When tetragonal Pb2SnTiO6 (No. 99) (initial space group Cm) is calculated with MACE-MPA-0 (machine-learned potential), the structural energy difference relative to the P4mm form is 0.00 meV/atom. When orthorhombic CdZnSSe (No. 25) is calculated with DFT-PBEsol, the maximum first-shell bond length around selenium is 2.610 angstrom.